AlCa$_{2}$CrF$_{10}$ [P-1, triclinic] | MACE-MPA-0 (machine-learned potential) | volume 14.3 Å³/atom
Co3Ni2Si5 [C2/m] | MACE-MPA-0 (machine-learned potential) (remark: without LO-TO splitting) | maximum zone-center phonon frequency (no LO-TO splitting) 348 cm⁻¹
CaIrPd [Imma, orthorhombic], constrained to the CaIrNi lattice | BLYP | DOS within ~0.2 eV of E$_{F}$ 0.589 states/eV per atom
AsH$_{6}$Rb [Pmmm, orthorhombic], under 2.5 GPa pressure | r²SCAN+D3(BJ) | density 2.873 g/cm^3 | ⟨d$_{NN}$⟩ 1.452 Å | mean As-site bond distance (CN = 8) 2.290 Å